C (Fd3̄m), S(C)-Hᵢ complex, total magnetic moment 0 μB for q = +1 and 1 μB for q = 0; r2SCAN (remark: the carrier changes its orbital on the way; such barriers missed their lab check, and real ones can be far lower); activation barrier for capture of an electron at charge +1, Marcus model: 0.20 eV
a single Zn adatom on monolayer WSe2; r2SCAN+rVV10 (remark: this method missed its lab check on metal adatoms); energy change on adsorbing an isolated atom on the surface (negative if bound): -0.182 eV
α-NbO₂ (I4₁/a), Agᵢ center; r2SCAN (remark: this charge state isn't settled); Bader charge of the Ag atom in charge state +3: 0.61 e
amorphous indium-gallium oxide (3:1 In:Ga), In atom (bonded to 5 O; 3.71 Å from the defect) at interstitial H (charge -1; as H on metal; nearest metals In at 1.8 Å, In at 2.1 Å, In at 2.8 Å, In at 2.9 Å and In at 3.5 Å); LAK on r2SCAN geometries (remark: such values missed their lab check, which had only other elements; a learned potential made the glass; usually not the lowest form at this charge); QCC C_Q for In-115: -113 MHz